Computed values

hexagonal Ir2Si3 (P6_3/mmc) | PBEsol | volume 15 Å³/atom
monoclinic CoCu2Ni3 (P2/m) | MACE-MPA-0 (machine-learned potential) | G_Hill 80.83 GPa | isotropic Young's modulus in the Voigt–Reuss–Hill (VRH) scheme 209.9 GPa | ν_VRH 0.299 | longitudinal wave velocity of the polycrystalline aggregate 5.625 km s⁻¹ | polycrystalline shear wave velocity 3.014 km s⁻¹ | elastic Debye temperature θD 447.1 K
BaLaTe2 (R-3m) | PBEsol | minimum optical phonon frequency ω_min at the Γ point (imaginary modes negative) 86.32 cm-1 | phonon contribution to the basal-plane electrical resistivity at room temperature 28.78 μΩ·cm | 300 K lattice-scattering resistivity along c 28.20 μΩ·cm | electron-phonon coupling constant λ 0.269 | average distance an electron travels between collisions at room temperature 8.245 nm
CoO2Pd delafossite, +1% strain applied along the [0001] axis | r²SCAN | uniaxial stress (+ tensile, − compressive) 5.038 GPa
orthorhombic CCl2F2 (Fdd2), at 1.5 GPa | HSE06+D3(BJ) | calculated direct band gap 7.359 eV
K2TaBiO6 (Fm-3m) | PBEsol | calculated bandgap 0.5 eV
rhombohedral ordered Mg0.4Hg0.2Zn0.4Se (R3m), +2% strain applied along the [11-20] axis | HSE06 | a-axis lattice constant 4.157 Å | lattice parameter c 51.06 Å | ρ 4.981 g/cc | average distance from each atom to its closest neighbor 2.530 Å | minimum first-shell coordination distance d_min of Se 2.468 Å | longest Se–X distance (X = first-shell neighbor) 2.648 Å
orthorhombic KSSeTl (Ima2), +0.75% strain applied along the [010] axis | r²SCAN | calculated direct band gap 1.643 eV
rhombohedral CsLuTe2 (R-3m) | PBEsol | static dielectric constant 13
trigonal Be3HgS3Se (P3m1) | B3LYP | calculated bandgap 2.4 eV
rhombohedral Bi2O6SnSr (R3), at 4 GPa | GW (G0W0@HSE06) | calculated direct band gap 4.431 eV
tetragonal CoGa4Ge4Ni3 (I-42m), -1.2% strain applied along the [110] axis | PBEsol | density of electronic states g(E) within roughly 0.4 eV on either side of the Fermi level 0.488 states/eV per atom | strain-induced change in total energy 1.022 meV/atom | uniaxial stress (+ tensile, − compressive) -1.876 GPa